methyl-terminated amorphous SiO₂ with residual OH (2.8 Si-CH₃ and 1.4 OH per nm²), a model of SiOCH, reaction Ru(PhEt)(Et-chd) → Ru(PhEt)* + Et-chd (Ru(PhEt)(Et-chd) = (1-ethyl-1,4-cyclohexadiene)(ethylbenzene)ruthenium), 1.45 nm² cell, gas at 10 Pa by transition-state theory on optB88-vdW//r²SCAN+rVV10 (remark: r2SCAN+rVV10 missed its lab check on sticking probabilities; a lower path may exist; an upper limit; from a constrained structure, not a true saddle; one patch of a glass that a learned potential made; the slab may have a lower form; with estimated vibrations) → kB T² d ln k/dT for the reaction from the adsorbed state at 250 °C 1.80 eV, log10 of the rate constant from the adsorbed state in s⁻¹ at 250 °C -5.3, log10 of the reactive uptake coefficient at 250 °C -14.0